Sc$_{5}$Ga$_{2}$N$_{7}$ (001) surface (C2/m, #12), 13.7 Å film; hybrid DFT (HSE06); surface energy γ 2.0 J m⁻²
Ag3Al (C2/c), (001) surface, 9.4 Å film; mBEEF (remark: doubtful: it includes the strain energy of another functional's geometry); surface energy γ 0.8 J m⁻²
Nb2WMoC4 (P3m1), (11-20) surface, 5.9 Å film; PET-OMat-S (machine-learned potential); surface energy γ 2.9 J m⁻²
W$_{2}$B (ditungsten boride) (I4/mcm, #140), (101) face, 7.2 Å film; AM05 (remark: doubtful: it includes the strain energy of another functional's geometry); surface energy γ 3.9 J m⁻²
Ta4Al2CN (P-3m1), (11-20) surface, 7.5 Å film; hybrid DFT (HSE06) (remark: doubtful: it includes the strain energy of another functional's geometry); surface energy γ 2.7 J m⁻²
Ta$_{3}$NbMo$_{2}$ (110) surface (P4/mmm, #123), 9.1 Å film; PET-OMat-S (machine-learned potential); surface energy γ 2.4 J m⁻²
Ir$_{8}$Co (100) surface (I4/mmm, #139), 16.1 Å film; MACE-MPA-0 (machine-learned potential); surface energy γ 2.9 J m⁻²
SrHOBr (P63mc), (11-20) surface, 6.2 Å film; DFT-PBEsol; surface energy γ 0.4 J m⁻²
Y4CSn2 (I4/mmm), (100) surface, 4.7 Å film; hybrid DFT (HSE06) (remark: doubtful: it includes the strain energy of another functional's geometry); surface energy γ 1.0 J m⁻²
ZnGaAsS (11-20) surface (R3m, #160), 9.8 Å film; hybrid DFT (HSE06); surface energy γ 0.5 J m⁻²
BaPb$_{3}$ (0001) surface (R-3m, #166), 22.9 Å film; DFT-PBEsol; surface energy γ 0.5 J m⁻²
TaPt$_{4}$ (001) surface (I4/m, #87), 11.7 Å film; DFT-PBEsol; surface energy γ 2.4 J m⁻²
AgIn$_{4}$ (100) surface (I4/m, #87), 3.4 Å film; hybrid DFT (HSE06) (remark: doubtful: it includes the strain energy of another functional's geometry); surface energy γ 0.5 J m⁻²
Sc$_{2}$AsS (11-20) surface (R-3m, #166), 7.5 Å film; DFT-PBEsol; surface energy γ 1.3 J m⁻²
HfMoAs (10-10) surface (P-62m, #189), 18.3 Å film; r2SCAN+SOC (remark: doubtful: it includes the strain energy of another functional's geometry); surface energy γ 2.1 J m⁻²
Cd$_{2}$HgTe$_{3}$ (110) surface (Cmc2$_{1}$, #36), 13.8 Å film; DFT-PBEsol; surface energy γ 0.2 J m⁻²
La$_{2}$ScTe$_{2}$S$_{2}$ (100) surface (I4/mmm, #139), 11.9 Å film; r2SCAN+D3(BJ)-ATM; surface energy γ 0.7 J m⁻²
Hg$_{3}$STe$_{2}$ (010) surface (Imm2, #44), 20.1 Å film; DFT (r2SCAN); surface energy γ 0.1 J m⁻²
Ti (titanium) (P6/mmm, #191), (10-11) face, 6.8 Å film; DFT-PBEsol; surface energy γ 2.2 J m⁻²; vs measured: Ti (phase not stated): mean surface energy 1.7 J/m² (high temperature, printed temperature unit doubtful)
Hf$_{2}$InC (hafnium indium carbide) (R3m, #160), (11-20) face, 4.9 Å film; HSE12s (remark: doubtful: it includes the strain energy of another functional's geometry); surface energy γ 2.3 J m⁻²
PtSbAs (001) surface (P2$_{1}$/c, #14), 9.4 Å film; PET-OMAD-S (machine-learned potential); surface energy γ 0.8 J m⁻²
Ti$_{4}$VGa$_{5}$ (110) surface (P4/mmm, #123), 7.7 Å film; hybrid DFT (HSE06) (remark: doubtful: it includes the strain energy of another functional's geometry); surface energy γ 1.7 J m⁻²
Ba3Sr3Ca (P63/m), (0001) surface, 3.4 Å film; vdW-DF-cx (remark: doubtful: it includes the strain energy of another functional's geometry); surface energy γ 0.5 J m⁻²
Pd$_{2}$Au$_{2}$Ag$_{3}$ (110) surface (C2/m, #12), 3.7 Å film; DFT (LDA) (remark: doubtful: it includes the strain energy of another functional's geometry); surface energy γ 1.8 J m⁻²